Computed values

When Rh substituting for Nb in rhombohedral LN [R3c, #161] (1/8 substitution) is calculated with PET-OMat-S (machine-learned potential), the substitution energy is 7.91 eV. We ran DFT (r2SCAN) on the (100) surface of In4GeS3 [Pmmn] (8.3 Å film) and found that its ⟨d_NN⟩ is 2.607 Å, its film thickness (nucleus to nucleus) is 6.032 Å and its shortest nearest-neighbor distance is 2.524 Å. We ran DFT-PBEsol on Bi substituting for Sr in AsISr2 [R-3m, #166] (1/14 substitution) (remark: doubtful: the moment doesn't fit the electron count, so bands are partly filled on this k-mesh) and found that its net spin magnetic moment per cell is 0.836 μ_B and its largest local spin magnetic moment μ_spin is 0.102 μ_B. We ran SevenNet-l3i5 (machine-learned potential) on AuIn8Ni3 [Ibam, #72] and found that its cell volume per atom is 19.9 Å³/atom. When the (100) Au3Cu7 surface [C2/m, #12] (19.9 Å slab) is calculated with r2SCAN+SOC, the E_vac − E_F is 4.64 eV. When neutral interstitial H in C3Cr2La2 [C2/m, #12] (periodic cell with 28 atoms) is calculated with DFT (r2SCAN), the electronic density of states near the Fermi level (within about 0.4 eV) is 0.638 states/eV per atom. We ran PET-OMat-S (machine-learned potential) on the (110) GePtRh surface [F-43m, #216] (6.1 Å slab) and found that its γ_surf is 1.48 J m-2. When the (0001) hexagonal H3HoO3 surface (3.5 Å slab) is calculated with DFT-PBEsol, the IP is 3.70 eV. We ran r2SCAN+rVV10 on Sn substituting for Se (site 4 of 4) in 6R-TaSe2 [R3m] (6.25% Sn) (remark: doubtful: the cells may differ in a second way, such as a distortion that only some of them made, so their differences needn't come from the stated change) and found that its electronic density of states near the Fermi level (within about 0.4 eV) is 0.508 states/eV per atom. We ran DFT (r2SCAN) on the (110) AgIn2Sc3 surface [P4/mmm, #123] (7.1 Å slab) and found that its E_vac − E_F is 3.88 eV. When a neutral vacancy on the Co sublattice in Co3Fe4Mn [R-3m, #166] (periodic cell with 32 atoms) is calculated with r2SCAN-L, the electronic density of states near the Fermi level (within about 0.4 eV) is 0.660 states/eV per atom, the spin polarization near the Fermi level is 4.04 %, the net spin magnetic moment per cell is 71.01 μ_B and the largest local spin magnetic moment μ_spin is 3.173 μ_B. We ran hybrid DFT (HSE06) on a neutral Mo vacancy in MoNi7 [Fm-3m] (32-atom cell) and found that its electronic density of states near the Fermi level (within about 0.4 eV) is 0.404 states/eV per atom, its spin polarization near the Fermi level is 2.09 %, its net spin magnetic moment per cell is 15.21 μ_B and its largest local spin magnetic moment μ_spin is 1.252 μ_B.